reaction MoH2Cp2* → MoHCp2* + H* on Mo(321) precovered with 10.8 H per nm², 1.67 nm² cell by rev-vdW-DF2 (remark: this method missed its lab check on clean surfaces' barriers; an adsorbate's ring lies on the surface, and has nearly left its metal) → activation barrier from the adsorbed reactant 0.05 eV
CdMg<sub>3</sub>Te<sub>4</sub> (P-43m), C replacing Cd (C<sub>Cd</sub>), an ordered alloy by r2SCAN+rVV10 → local moment on the C atom (charge -1, in its PAW sphere) 0.42 μB